DFT (r2SCAN) gives a Zn atom (bonded to 4 O; 3.99 Å from the defect) at interstitial H (charge -1; as a hydroxyl; nearest metals Ga at 2.4 Å, In at 2.8 Å, In at 2.9 Å, In at 3.1 Å and Ga at 3.1 Å) in amorphous In-Ga-Zn-O (In:Ga:Zn = 3:2:1) (remark: not checked against measurements; a learned potential made the glass; metals trap two of the electrons, and in HSE06 such forms are almost never as stable as charge +1; includes a lasting rearrangement of the glass; without the cell's charged background, about 0.2 eV higher per unit of positive charge; with the core hole its sign may differ) an initial-state Zn 1s binding energy relative to the average for zinc in the defect-free film of -0.48 eV and a Zn 1s binding energy shift in the initial-state approximation, relative to the same atom without the defect of -0.15 eV.